formula & symmetry & method & transverse sound velocity v$_t$ of the polycrystalline aggregate [km/s] & θ$_D$ from elastic constants [K] \\
\hline
Sr$_2$PtO$_4$ & Imma, no. 74 & DFT-PBEsol & 1.643 & 221.4 \\
CuAgHgSiTe$_4$ & I-4, no. 82 & DFT-r2SCAN & 1.714 & 184.7 \\
MgInGaHfO$_6$ & R3, no. 146 & DFT-PBEsol & 3.194 & 474.8 \\
Ru$_4$CuPtAl$_6$ & C2/m, no. 12 & MACE-MPA-0 (machine-learned potential) & 3.648 & 506.4 \\
BaO$_3$ & Aea2, no. 41 & DFT-PBEsol & 1.952 & 257.5 \\
ZnInAlSeTe3 & P1 & DFT-PBEsol & 1.862 & 199.1 \\
Mn$_2$FeNi & Pmm2, no. 25 & DFT-PBEsol & 4.073 & 624.2 \\
Ru$_4$Al$_3$Sn & Im-3m, no. 229 & PET-OMAD-S (machine-learned potential) & 3.374 & 465.1 \\
Cd3In2GaP3Se3 & Cm & PET-OMAD-S (machine-learned potential) & 2.176 & 246.0 \\
Cd$_4$Hg$_2$S$_4$TeSe & P1, no. 1 & Stillinger-Weber (force field) & 2.195 & 243.5 \\
Au$_{10}$SnGe & P-1, no. 2 & PET-OMAD-S (machine-learned potential) & 0.694 & 90.86 \\
Sr4AsSbBr2 & P2/m & DFT-PBEsol & 1.933 & 197.9 \\